DFT results

PBEsol + Landauer transport predicts that interstitial O at the (112)[1-10] symmetric tilt grain boundary in C11b MoSi2 (with 1.22 solute atoms per square nanometre) (remark: the same calculation in r2SCAN missed its lab check on pure metals' clean boundaries; may not be converged; sensitive to the cell, as the crystal has few channels) has a specific resistance added to the clean boundary's of -4.6 fΩ m², a specific resistance of 9.11 fΩ m², a mean electron reflection probability of 56.8 % and a Landauer conductance per area of 0.06232 ×10¹⁵ S/m².

rev-vdW-DF2 with HSE06 band edges predicts that a Ta dopant on a Ti site in rhombohedral barium titanate (μ_i = μ_i(pure element) for every species) (remark: not checked against measurements) has a formation energy with Fermi level in mid gap of -0.63 eV and a most stable charge with Fermi level in mid gap of 1 e.

optB86b-vdW on r2SCAN geometries gives vacancy-assisted Au migration in nickel disilicide in Fm-3m (Si-substitutional, in a pair with V_Si, rich limits at Δμ_i = 0 or zero vacancy formation energy, whichever is reached first, without other compounds) (remark: the same calculation in r2SCAN missed its lab check; diffusion in real samples may be far faster) an activation energy of diffusion with equilibrium vacancies (Ni-rich) of 1.52 eV and an activation energy of diffusion with equilibrium vacancies (Si-rich) of 2.01 eV.

PBEsol ΔSCF on r2SCAN+rVV10 geometries predicts that a surface C atom (bonded to 3 Si, and to Ga of the adsorbate; level with the adsorbate-free surface's top heavy atom) beside reacted GaMe3 (split into C2H6Ga (on C) and CH3 (on Si)) on bare 4H-SiC(11-20) (coverage 0.93 per nm²) (remark: its lab check passed, but had no case like this; other products may be lower) has a core-level C 1s binding energy (from the vacuum level of the adsorbate-free surface, calibrated to one measured line) of 288.39 eV and a core-level C 1s binding-energy shift (relative to the substrate's own line) of 0.29 eV.

ωB97X-D3(BJ) gives the transition state of the gas-phase ligand exchange MoOF4 + Al(C2H5)3 → MoO(C2H5)F3 + Al(C2H5)2F (singlet path, step 2 of 2) a magnitude of the imaginary frequency of 64 cm-1 and a total Hirshfeld charge on the first reactant's atoms of -0.18 e.

HSE06-D3(BJ) on r2SCAN+rVV10 geometries gives a bilayer of HfSSe (S-Hf-Se from the bottom) sliding from AbC AbC to AbC BcA stacking (sites labeled bottom to top, uppercase for anions and lowercase for cations) (remark: not checked against measurements) a change in the electrostatic potential step (vacuum above minus below) of -40.6 mV and a switchable 2D polarization (half the magnitude of the change in the vertical dipole per area) of 0.180 pC/m.

r2SCAN meta-GGA gives a Ga atom (bonded to 4 O; 3.54 Å from the defect) at an O vacancy with one H 3.7 Å away (charge -1; as H on metal; the missing O was bonded to 1 Ga and 3 Zn; the metals nearest to the vacant site are Ga at 1.3 Å, Ga at 1.7 Å, Zn at 2.3 Å, Zn at 3.3 Å and Zn at 3.4 Å) in In-Ga-Zn oxide (amorphous, 1:3:6 metal atomic ratio) (remark: such values missed their lab check; a learned potential made the glass; metals trap two of the electrons, and in HSE06 such forms are almost never as stable as charge +1; the sign means little, as η is near 1) a quadrupole coupling C_Q of ⁷¹Ga of -13.7 MHz and a field-gradient asymmetry η of 0.92.

RPBE gives niobium at the coincidence-lattice interface of rhodium (111) with the titanium-terminated (111) face of TiN (1.00 nm² of interface per solute atom, surface cell ratio 16:13, relative rotation 13.9°, residual TiN strain -0.4% / -0.4%) (remark: the same calculation in r2SCAN missed its lab check; an idealized interface, with no sites tried inside the TiN; the conductor would break within itself first) a Rice-Wang change in the work of separation per solute atom (negative if embrittling) (solute on the Rh fracture surface) of -0.43 eV.

PBEsol on HSE06 geometries gives Rh in an interstitial position in alpha-alumina (charge 0, spin 1/2, about C1 symmetry, nucleus: Al with 6 O at 1.85 to 1.97 Å, 3.99 Å from the atom with the most spin) a quadrupole coupling eQVzz/h of ²⁷Al of 1.69 MHz and a net spin on the atom (in its Voronoi cell) of 0.006 electrons.

DFT (PBEsol) gives the band of the rock of NH2 bonded to two Hf (2 modes per cell) at the reacting site after the step N-H* + HfCl4 → N-HfCl3* + HCl on aminated monoclinic HfO2(001), with 3.8 bridging NH2 and 3.8 bridging OH per nm² (1.1 nm² cell) (remark: not checked against measurements; the product may have lower forms; less sure, as it couples to atoms that were held; rough, from few k-points) an infrared intensity (per cell, summed over both in-plane directions) of 130 km/mol.

B2GP-PLYP-D3(BJ)//ωB97X-D3(BJ) predicts that gaseous LaCp2H (name: bis(cyclopentadienyl)hydridolanthanum) (remark: not checked against measurements) has a vertical ionization energy of 7.76 eV, an adiabatic ionization energy (the cation is rearranged) of 6.52 eV, a vertical electron affinity of 0.37 eV, an adiabatic electron affinity of 0.49 eV and an anion vertical detachment energy of 0.49 eV.

HSEsol predicts that the complex formed by an Y dopant on a Hf site and a F dopant on an O site in hafnon (hafnium silicate) (lowest-energy structure taken separately for each charge) (remark: not checked against measurements) has a lowest principal value of the elastic dipole (positive if it expands the crystal) (charge 0) of 10.8 eV, a middle principal value of the elastic dipole (positive if it expands the crystal) (charge 0) of 12.0 eV and a highest principal value of the elastic dipole (positive if it expands the crystal) (charge 0) of 15.7 eV.

HISS + one-dimensional multiphonon theory with HSE06 coupling gives a Ru dopant on a Zn site in zinc oxide (μ_tot(q = +2) = 0 μB, μ_tot(q = +1) = 1 μB, q = +1 in a metastable atomic configuration) (remark: a lower electronic state was found; from an extrapolated curve; other routes probably dominate; such values missed their lab check badly, and real capture can be far faster) a direct multiphonon capture cross-section at 300 K (electron capture at charge +2) of 9e-15 cm².

r2SCAN ΔSCF on r2SCAN+rVV10 geometries gives an O atom (bonded to O, and to As of the surface) of intact adsorbed O3 on clean In0.5Ga0.5As(110) slab (θ = 0.69 nm⁻²) (remark: not checked against measurements; the alloy is an ordered stand-in; at best metastable, as a reacted form is lower; less sure, as electrons probably drifted into a level that the hole pulls down) a core-level O 1s binding-energy shift (relative to O bonded to O in gaseous O3) of -5.11 eV and a final-state (screening) part of the O 1s shift (relative to O bonded to O in gaseous O3) of -3.86 eV.

PBE0-D3(BJ)//ωB97X-D3(BJ) gives the gas-phase dissociative ionization e⁻ + VCpF → VF + Cp⁺ + 2 e⁻ (remark: not checked against measurements) a thermochemical threshold energy at 0 K of 12.74 eV.

HISS gives the complex formed by H in an interstitial position and an Al dopant on a Si site in beta-silicon nitride (μ_tot(q = 0) = 0 μB, μ_tot(q = -1) = 1 μB, q = 0 in a metastable atomic configuration) (remark: a lower electronic state was found; one charge is never the lowest (negative U); one vibration describes it poorly; such values missed their lab check) a Huang Rhys factor (charge 0, from the geometry of charge -1) of 16, an effective phonon energy (charge 0, along the 0/-1 configuration coordinate) of 347 meV and an effective phonon energy (charge -1, along the 0/-1 configuration coordinate) of 64 meV.